DFT results

formula & space group & theory & volume [Å³/atom] \\
\hline
YSm2Mg & P4mm & SevenNet-l3i5 (machine-learned potential) & 30.9 \\